| Crystal | Space group | System | Method | Result | measured |
|---|---|---|---|---|---|
| PdTa4Te4 | Pbam | - | rev-vdW-DF2 | crystal density 9.39 g/cc; energy above the lowest-energy combination of other phases 119 meV/atom; DOS at the Fermi level 0.73 per eV per atom | - |
| Ir3O7 | P-1 | - | r2SCAN | crystal density 10.48 g/cc; energy above the lowest-energy combination of other phases 78 meV/atom; cohesion energy 4.90 eV atom⁻¹; DOS at the Fermi level 0.44 per eV per atom | - |
| α-alumina | R-3c | - | r2SCAN | optical dielectric constant calculated with r2SCAN 3.06 | electronic permittivity = 3.1 (single crystal, 300 K) |
| Nd2Hf2O7 | Fd-3m | - | r2SCAN | bulk elastic modulus 183 GPa | - |
| BaSrTi2Si2O10 | Pc | (11-1) surface | r2SCAN | surface energy γ 0.94 J/m^2 | - |
| Hf2N2Te | C2/c | - | r2SCAN | theoretical band gap 1.50 eV | - |
| HfSiO4 | I41/amd | (110) surface | r2SCAN | surface energy γ 1.51 J/m^2 | - |
| RbLaO2 | R-3m | - | r2SCAN | formation energy -2.83 eV atom⁻¹ | - |
| RuInGa2 | P4_2/mnm | - | r2SCAN+rVV10 | bulk elastic modulus 113 GPa | - |
| CsY3In2Se6 | P-1 | - | r2SCAN+rVV10 | magnetic moment 0.00 μ_B/atom | - |
| cubic perovskite strontium metasilicate | - | - | r2SCAN | formation energy -2.99 eV atom⁻¹ | SrSiO3 (C2/c): formation enthalpy = -1633.9 kJ/mol (298 K) |
| BaLaH3O | P2_1/m | - | r2SCAN+rVV10 | crystal density 5.04 g/cc; energy above the lowest-energy combination of other phases 35 meV/atom; cohesion energy 4.24 eV atom⁻¹ | - |